r2SCAN+rVV10 gives monoclinic Zn(NH3)2Cl (C2/c) an interband ε2 (3 eV) of 0.12 and an interband ε2 (5 eV) of 1.1.
r2SCAN+rVV10 gives monoclinic Ag2Cl6F (C2/c) a states at the Fermi level of 0.50 per eV per atom.
r2SCAN+rVV10 gives orthorhombic RbZnPuTe3 (Cmcm) an energy above hull of 0.0 meV/atom, a cohesive energy of 3.44 eV/atom, a density of 6.18 g/cm³ and a formation energy with spin-orbit coupling of -1.132 eV/atom.
r2SCAN+rVV10 shifted to the HSE06 gap predicts that KPuS2 (R-3m) has a refractive index at long wavelengths of 2.24, an electronic permittivity of 5.03, a refractive index at 589 nm of 2.47, a birefringence at long wavelengths of 0.300, a birefringence at 589 nm of 0.534 and an onset of direct absorption at 1 per μm of 2.32 eV.